Calculated properties

compound & method & remark & result \\
\hline
Cu(001)/baddeleyite-type HfO$_{2}$(111) interface & r²SCAN+rVV10 & this method failed a lab check: a work of adhesion's change between two substrates & reversible work per unit area to separate the interface into two free surfaces 1.05 J m⁻²; metal–substrate work of adhesion W$_{a}$ (not exceeding 2σ_metal) 1.05 J m⁻²; Young's contact angle 119 degrees \\
orthorhombic MgTi$_{2}$O$_{5}$(001)/tetragonal CdZnTe$_{2}$(100) [zincblende (110)] & r²SCAN+rVV10 & - & work per unit area to separate the interface into two free surfaces 0.39 J m⁻²; shortest interatomic distance across the interface 2.26 Å; interface dipole -1.39 eV \\
P3121 IrGe4(0001) on P21/m V2O5(001) & r²SCAN+rVV10 & this method failed a lab check: work of separation & work per unit area to separate the interface into two free surfaces 1.13 J m⁻² \\
C2/c BiO2(100) on P63/mmc MoSe2(0001) & r²SCAN+rVV10 & - & work per unit area to separate the interface into two free surfaces 0.26 J m⁻²; shortest interatomic distance across the interface 3.42 Å; interface dipole -0.02 eV \\